| formula | space group | case | expt. | method | remark | valence band maximum below the vacuum level [eV] |
|---|---|---|---|---|---|---|
| GaInSe2 | Cm, monoclinic | sheet, number of layers: 1 | - | PBE+D3(BJ) | doubtful | 5.84 |
| wurtzite CdSe(11-20) slab | P6_3mc, hexagonal | thickness t = 8.6 Å | CdSe (wurtzite, P63mc): ionisation energy = 6.62 eV (photothreshold) | PBE+D3(BJ) | - | 5.94 |
| chalcopyrite AgGaS2 | I-42d | (110) surface, 14.0 Å film | - | DFT-PBEsol | - | 5.94 |
| WMoSe4 | C2/m | sheet, 1 layer | - | DFT-PBEsol | - | 5.26 |